DFT results

## Hf3C2N (space group P-3m1, no. 164), [0001], [1-100] shear strain component = +3.6%
hybrid DFT (HSE06) results
average DOS within approximately ±0.2 eV of the Fermi level: 0.128 states/eV per atom
energy relative to the unstrained structure: 10.61 meV per atom
tangential stress: 7.775 GPa

## ZrNbW2N2 (space group Amm2, no. 38)
DFT (r2SCAN) results
average DOS within approximately ±0.2 eV of the Fermi level: 0.571 states/eV per atom
direction-averaged ωp: 3.902 eV
directionally averaged resistivity–mean free path product: 11.95 10⁻¹⁶ Ω m²